Simulation summary

compound	symmetry	system	method	theoretical bandgap energy [eV]
Ti₂SSe₂Te	P3m1	-	rVV10	0.00
GaInNa₂Se₄	I4̄	-	WC	1.53
AlB₄N₅	I4̄m2	(001) in-plane biaxial strain of -2.25%, no out-of-plane cell relaxation	hybrid DFT (HSE06)	4.55
Mg₅Y	P6/mmm	-	LDA (VWN)	0.00